When Ba4SnS5 (space group R-3m) is calculated with HSE06 hybrid DFT, the theoretical smallest direct gap is 2.47 eV.
We ran revTPSS on rhombohedral V$_{12}$Ni (space group R-3m, No. 166) and found that its E$_f$ is 0.07 eV/atom.
We ran r²SCANh on triclinic La$_7$BiInAl$_7$O$_{24}$ (space group P1, No. 1) and found that its crystal density is 6.89 g/cm³ and its energy above the convex hull of competing phases is 47 meV atom⁻¹.
We ran r2SCAN meta-GGA on Ni5O6 (space group C2/m) and found that its highest magnetic moment on any atom is 1.56 Bohr magnetons, its magnetization is 0.00 T and its energetic preference for ferromagnetism over the lowest-lying alternative ordering is -89 meV per magnetic atom.
We ran r²SCAN+rVV10 on rhombohedral Sr$_2$Au$_{17}$ (space group R-3m, No. 166) and found that its volume is 19.6 Å^3/atom.
We ran r2SCAN meta-GGA on orthorhombic Sc$_2$ZnN (space group Cmcm, No. 63) and found that its E$_f$ is -1.24 eV/atom.
We ran r²SCANh on Cu16Cd8Si8TeSe24S7 (space group Cm) and found that its volume is 21.8 Å^3/atom.
When double perovskite Cs$_2$NaInF$_6$ is calculated with r2SCAN meta-GGA, the bulk modulus B$_0$ is 41 GPa.
When tetragonal Y$_7$NbV$_8$O$_{32}$ (space group I-4, No. 82) is calculated with r2SCAN meta-GGA, the E$_f$ is -3.18 eV/atom.
When tetragonal AgCuCdSiTe$_4$ (space group I-4, No. 82) is calculated with r2SCAN meta-GGA, the crystal density is 5.75 g/cm³, the energy above the convex hull of competing phases is 10 meV atom⁻¹ and the cohesion energy is 2.92 eV/atom.
We ran r²SCAN0 on triclinic Ba$_7$PdAl$_{16}$O$_{32}$ (space group P1, No. 1) and found that its crystal density is 4.10 g/cm³ and its energy above the convex hull of competing phases is 44 meV atom⁻¹.
When cubic ordered Cd$_{0.875}$Zn$_{0.125}$Te (space group F-43m, No. 216) is calculated with r²SCANh, the volume is 34.2 Å^3/atom.